Simulation summary

At the r²SCAN+rVV10 on rev-vdW-DF2 geometries level, an ordered monolayer of the phosphonic acid C6H6F9O3P (R-PO(OH)2 → RPO3H* + ½ H2, R = 1H,1H,2H,2H-perfluorohexyl) on bare Cu(100) (remark: this kind of calculation missed its lab check) shows a packing density with the lowest energy per molecule (out of 2.25, 2.63 and 3.16) of 2.63 molecules/nm².
According to BEEF-vdW on rev-vdW-DF2 geometries, an ordered monolayer of the carboxylic acid C11H5F17O2 (R-COOH → RCOO* + ½ H2, R = 1H,1H,2H,2H-perfluorodecyl) on pristine Ir(111) (remark: this kind of calculation missed its lab check) has a packing density with the lowest energy per molecule (out of 2.24, 2.62 and 3.14) of 3.14 molecules/nm².
At the r²SCAN+rVV10 on rev-vdW-DF2 geometries level, an ordered monolayer of the carboxylic acid C12H24O2 (R-COOH → RCOO* + H*, R = undecyl, H* on a surface anion) on uncoated wurtzite-phase ZnO (10-10) (remark: this kind of calculation missed its lab check) shows a packing density with the lowest energy per molecule (out of 2.98, 3.98 and 4.47) of 2.98 molecules/nm².
At the rev-vdW-DF2 level, an ordered monolayer of the carboxylic acid C7H5F9O2 (R-COOH → RCOO* + ½ H2, R = 1H,1H,2H,2H-perfluorohexyl) on pristine Ni(111) (remark: this kind of calculation missed its lab check) shows a packing density with the lowest energy per molecule (out of 2.4, 2.75 and 3.21) of 2.40 molecules/nm².